trigonal SnSi4C5 (#156), scandium-for-tin substitution (Sc_{Sn}), substituted fraction x = 1/4 by PET-OMat-S (machine-learned potential) → ΔE_sub -1.36 eV